Computed values

Q: What does DFT (PBE) give for TiSiO4 (Pnc2)?
A: The frequency of the lowest Γ-point optical mode (negative values denote imaginary frequencies) is 163.2 cm⁻¹ and the average electronic part of the relative permittivity is 5.681.

Q: What does WC give for AuBiSn₂ (No. 164)?
A: The frequency of the lowest Γ-point optical mode (negative values denote imaginary frequencies) is 50.39 cm⁻¹.

Task: estimate the MACE-MPA-0 (machine-learned potential) result for MnZnAl₄Te₈ (No. 5).
Answer: frequency of the lowest Γ-point optical mode (negative values denote imaginary frequencies) 43.06 cm⁻¹

Q: What does PET-OMAD-S (machine-learned potential) give for PdCd₃ (No. 221) (-1.5% [001] uniaxial strain)?
A: The frequency of the lowest Γ-point optical mode (negative values denote imaginary frequencies) is 96.53 cm⁻¹.